According to DFT-LDA, a Bi_Ge center in tetragonal Ge2SiN4 (I-42d) (1 in 8) (remark: doubtful: the moment doesn't fit the electron count, so bands are partly filled on this k-mesh) has a net magnetic moment of the simulation cell (spin only) of 0.778 Bohr magnetons and a maximum local spin moment of 0.097 Bohr magnetons. At the PBE+U level, Co substituting for Ga in GaAlO3 (R-3) (1 in 8) shows a net magnetic moment of the simulation cell (spin only) of 3.999 Bohr magnetons and a maximum local spin moment of 3.080 Bohr magnetons. At the DFT (PBE) level, a Te_Cl center (site 3 of 3) in monoclinic Na4AgCl5 (C2/m) (1 in 15) shows a net magnetic moment of the simulation cell (spin only) of 0.998 Bohr magnetons and a maximum local spin moment of 0.274 Bohr magnetons. At the DFT (PBE) level, a Vac_Sr⁰ center in rhombohedral ordered Ba0.5Sr0.5F2 (R-3m) (24-atom cell) shows a net magnetic moment of the simulation cell (spin only) of 2 Bohr magnetons and a maximum local spin moment of 0.202 Bohr magnetons. At the PBEsol+D3(BJ) level, a neutral Be vacancy in BeMg2S2Se (P3m1) (24-atom cell) shows a net magnetic moment of the simulation cell (spin only) of 1.931 Bohr magnetons and a maximum local spin moment of 0.305 Bohr magnetons. According to mBJ, a C_N center (site 2 of 2) in hexagonal BN (P-6m2) (1 in 18) has a net magnetic moment of the simulation cell (spin only) of 1 Bohr magnetons and a maximum local spin moment of 0.344 Bohr magnetons. At the optB88-vdW level, a Cl_O center in hexagonal LiNbO2 (P63/mmc) (1 in 16) (remark: doubtful: the moment doesn't fit the electron count, so bands are partly filled on this k-mesh) shows a net magnetic moment of the simulation cell (spin only) of 0.749 Bohr magnetons and a maximum local spin moment of 0.152 Bohr magnetons. At the DFT (PBEsol) level, a Vac_Ti⁰ center in rhombohedral TiSiC2 (R3m) (28-atom cell) shows a net magnetic moment of the simulation cell (spin only) of 2 Bohr magnetons and a maximum local spin moment of 0.345 Bohr magnetons. At the DFT (PBE) level, a Cl_Se center (site 2 of 3) in trigonal ordered GaTe0.25Se0.75 (P3m1) (1 in 12) (remark: doubtful) shows a net magnetic moment of the simulation cell (spin only) of 0.000 Bohr magnetons and a maximum local spin moment of 0.000 Bohr magnetons. At the DFT (PBE) level, a N_C center in a sheet of C (1 in 32) (remark: doubtful: the moment doesn't fit the electron count, so bands are partly filled on this k-mesh) shows a net magnetic moment of the simulation cell (spin only) of 0.556 Bohr magnetons and a maximum local spin moment of 0.050 Bohr magnetons. At the DFT (PBE) level, B substituting for Ge (site 2 of 2) in MgZnGe2O6 (R3) (1 in 8) shows a net magnetic moment of the simulation cell (spin only) of 1 Bohr magnetons and a maximum local spin moment of 0.252 Bohr magnetons. At the DFT (PBEsol) level, a Vac_Zn⁰ center in orthorhombic ordered Mg0.5Zn0.5O (Cmmm) (32-atom cell) shows a net magnetic moment of the simulation cell (spin only) of 2 Bohr magnetons and a maximum local spin moment of 0.297 Bohr magnetons. According to DFT (PBE), Bi substituting for Mo in WMoTe4 (P-3m1) (25% Bi) (remark: doubtful) has a net magnetic moment of the simulation cell (spin only) of 0.106 Bohr magnetons and a maximum local spin moment of 0.059 Bohr magnetons. According to r2SCAN meta-GGA, Sb substituting for S in chalcopyrite LiInS2 (I-42d) (6.25% Sb) has a net magnetic moment of the simulation cell (spin only) of 1 Bohr magnetons and a maximum local spin moment of 0.339 Bohr magnetons. According to HSE06 hybrid DFT, a Pb_Li center in rock-salt LiH (1 in 27) (remark: doubtful) has a net magnetic moment of the simulation cell (spin only) of 0.250 Bohr magnetons and a maximum local spin moment of 0.046 Bohr magnetons. According to DFT (PBE), N substituting for O (site 3 of 3) in GeSi2O6 (C2) (2.78% N) has a net magnetic moment of the simulation cell (spin only) of 1 Bohr magnetons and a maximum local spin moment of 0.542 Bohr magnetons. At the PBE+D3(BJ) level, a Br_S center (site 1 of 4) in monoclinic ordered Hf0.75Zr0.25S2 (C2/m) (6.25% Br) (remark: doubtful) shows a net magnetic moment of the simulation cell (spin only) of 0.275 Bohr magnetons and a maximum local spin moment of 0.038 Bohr magnetons. At the DFT-LDA level, a neutral Mg vacancy in perovskite KMgF3 (Pm-3m) (40-atom cell) shows a net magnetic moment of the simulation cell (spin only) of 1.995 Bohr magnetons and a maximum local spin moment of 0.245 Bohr magnetons. According to revPBE, a P_O center (next to 1 W) in tetragonal WO3 (P4/nmm) (under -0.8% of biaxial strain in the (001) plane, 1 in 24) (remark: doubtful: it relaxed to a cell whose proportions differ from the given one's by over 8%) has a net magnetic moment of the simulation cell (spin only) of 1.222 Bohr magnetons and a maximum local spin moment of 0.851 Bohr magnetons. At the DFT (PBE) level, a N_O center (site 1 of 2) in tetragonal ordered Hf0.5Zr0.5GeO4 (I-4) (1 in 16) shows a net magnetic moment of the simulation cell (spin only) of 1 Bohr magnetons and a maximum local spin moment of 0.891 Bohr magnetons. At the revPBE level, a Vac_Cd⁰ center in rhombohedral ordered Cd0.5Zn0.5S0.5Se0.5 (R3m) (28-atom cell) (remark: doubtful: the moment doesn't fit the electron count, so bands are partly filled on this k-mesh) shows a net magnetic moment of the simulation cell (spin only) of 0.604 Bohr magnetons and a maximum local spin moment of 0.190 Bohr magnetons. At the HSE06 hybrid DFT level, P substituting for Si (site 2 of 3) in 6H-SiC (P63mc) (1 in 24) (remark: doubtful) shows a net magnetic moment of the simulation cell (spin only) of 0.500 Bohr magnetons and a maximum local spin moment of 0.010 Bohr magnetons. At the PBE+D3(BJ) level, a Te_Br center (site 2 of 4) in monoclinic ordered Hf0.5Zr0.5Br4 (P2) (1 in 32) shows a net magnetic moment of the simulation cell (spin only) of 1 Bohr magnetons and a maximum local spin moment of 0.392 Bohr magnetons. According to r2SCAN meta-GGA, a F_O center (4-fold site) in monoclinic H2FeSO5 (C2/c) (1 in 20) has a net magnetic moment of the simulation cell (spin only) of 15 Bohr magnetons and a maximum local spin moment of 3.526 Bohr magnetons.